First-principles data

tetragonal Mn3Fe3Sn2N2 in No. 115
functional: GGA-PBE
remark: doubtful
heat of formation: -0.08 eV atom⁻¹